First-principles data

We ran GGA-PBEsol on the (0 1 0) surface plane of monoclinic ordered MgS0.6Se0.4 (space group Cm, No. 8) (8.2-Å-thick slab) and found that its ionization potential (IP) is 6.31 eV.

When the (1 1 0) surface plane of tetragonal ordered SrSe0.5S0.5 (space group P4/mmm, No. 123) (12.4-Å-thick slab) is calculated with HSE06@PBE, the ionization potential (IP) is 5.22 eV.

We ran r²SCAN on the (11-20) surface plane of delafossite copper indium oxide (space group R-3m, No. 166) (8.4-Å-thick slab) and found that its ionization potential (IP) is 4.47 eV.

When the (1 1 1) surface plane of cubic lead fluoride (space group Fm-3m, No. 225) (3.4-Å-thick slab) is calculated with HSE06@PBE, the ionization potential (IP) is 7.85 eV.

When a sheet of 1T-HfSe2 (space group P-3m1) (3 layers) is calculated with LDA, the ionization potential (IP) is 5.67 eV.

We ran LDA on a 2D form of Janus PtSSe (number of layers: 2) (remark: doubtful) and found that its ionization potential (IP) is 5.78 eV.

We ran HSE06@PBE on a sheet of 2H-SnS2 (space group P-3m1) (1 layer) and found that its ionization potential (IP) is 7.32 eV. Experimentally, SnS2 (P-3m1) has an ionisation energy of 6.54 eV.

We ran HSE on a (100) film of Al5P3As2 (about 8 Å thick ({110} on the underlying cubic axes)) and found that its ionization potential (IP) is 6.09 eV.

When the (0 1 0) surface plane of titanium dioxide-II (space group Pbcn, No. 60) (5.6-Å-thick slab) is calculated with GGA-PBEsol, the ionization potential (IP) is 7.36 eV. Experimentally, TiO2 (phase not stated) has an ionisation energy of 7.3 eV.

When the (100) surface of PbCd2S3 (space group Imm2) (4.2 Å film) is calculated with GGA-PBE, the ionization potential (IP) is 5.54 eV.

When a (11-20)-oriented slab of ordered GaP0.5Sb0.5 (t_film ≈ 8 Å, surface ∥ parent {110}_cubic, outermost Sb → Bi) is calculated with GGA-PBE, the ionization potential (IP) is 4.57 eV.

When the (0 1 0) surface plane of monoclinic Ga2Li2SSe3 (space group Cm, No. 8) (3.9-Å-thick slab) is calculated with GGA-PBEsol, the ionization potential (IP) is 6.33 eV.

When a 2D form of monoclinic MoSTe3W (space group C2/m, No. 12) (number of layers: 2) is calculated with LDA, the ionization potential (IP) is 5.35 eV.

When a sheet of W2SSe3 (space group C2/m) (1 layer) is calculated with rev-vdW-DF2 (remark: doubtful), the ionization potential (IP) is 5.60 eV.

We ran PBE+D3 on a 2D form of rhombohedral bismuth telluride (space group R-3m, No. 166) (number of layers: 2) and found that its ionization potential (IP) is 4.97 eV. In the lab, Bi2Te3 (R-3m) shows an ionisation energy of 5.3 eV (photoemission threshold).

We ran PBE0@PBE on the (11-20) surface plane of CuPt-ordered In0.5Ga0.5P (space group R3m, No. 160) (4.1-Å-thick slab) and found that its ionization potential (IP) is 6.31 eV.